Q: What does PET-OMat-S (machine-learned potential) give for rhombohedral CaScSeTe (R3m, #160) (remark: without LO-TO splitting)?
A: The top zone-centre optical mode is 213 cm⁻¹.

Task: estimate the PET-OMat-S (machine-learned potential) result for tetragonal Pt$_{3}$TaZn$_{2}$ (P4/mmm, #123) (using the VPt$_{3}$Zn$_{2}$ cell parameters) (remark: without LO-TO splitting).
Answer: top zone-centre optical mode 223 cm⁻¹

Task: estimate the DFT-PBEsol result for tetragonal HfHgTi (P4/nmm, #129) (remark: without LO-TO splitting).
Answer: top zone-centre optical mode 243 cm⁻¹

Q: What does DFT-r2SCAN give for rhombohedral La$_{2}$PtS (R-3m, #166) (using the La$_{2}$PtSe cell parameters)?
A: The DOS near E$_{F}$ (about ±0.2 eV) is 0.671 states/eV per atom and the average Fermi velocity is 2.533 10⁵ m/s.

Task: estimate the MACE-MPA-0 (machine-learned potential) result for monoclinic BaSr$_{2}$Te$_{4}$Zn (P2/m, #10).
Answer: minimum optical phonon frequency ω$_{min}$ at the Γ point (imaginary modes negative) -52.06 cm⁻¹

Q: What does WC give for VMoC (P31m)?
A: The DOS near E$_{F}$ (about ±0.2 eV) is 0.607 states/eV per atom.

Q: What does DFT-HSE06 give for orthorhombic OTiVZr (Immm, #71)?
A: The calculated E$_{g}$ is 0.0 eV.

Q: What does LDA (VWN) give for Pd2Ni (I4/mmm) (+3% uniaxial strain along [001])?
A: The DOS near E$_{F}$ (about ±0.2 eV) is 1.703 states/eV per atom, the average Fermi velocity is 2.664 10⁵ m/s, the spin polarization near E$_{F}$ is -66.58 % and the largest atomic spin magnetic moment is 0.839 μ_B.